Simulation summary

r²SCAN+rVV10 run on amorphous Si3N4 film surface with NH2 and NH site densities of 4.3 and 4.3 nm⁻², respectively, reaction N-H* + HfCpCl3 → N-Hf(C5H5)Cl2* + HCl (HfCpCl3 = trichloro(cyclopentadienyl)hafnium) at a full inhibitor layer of acetic acid (bound by AcOH + NH2* → C2H3O2* + NH3; 4.3 per nm²), simulation cell cross-section 1.16 nm² (remark: one patch of a glass that a learned potential made; the slab has a lower form) finished: Bader charge of the reacting N atom at the transition state = -2.12 e, Bader charge of the reacting H atom at the transition state = 0.37 e, Bader charge of the reacting Hf atom at the transition state = 2.45 e, Bader charge of the reacting Cl atom at the transition state = -0.48 e